With r2SCAN+rVV10, we obtain for a surface Ir atom (bonded to 9 Ir, and to Se of the adsorbate; 0.1 Å above the adsorbate-free surface's top heavy atom; one of 2 alike) beside reacted H2Se (split into Se (on Ir) and 2 × H (on Ir)) on bare Ir(111) surface (coverage 0.98 × 10¹⁴ cm⁻²) (remark: other products may be lower) a smallest bond length d(Ir–Ir) of 2.66 Å, a largest bonded Ir–Ir distance of 2.79 Å and a r(Ir_surf–Se_ads) of 2.43 Å.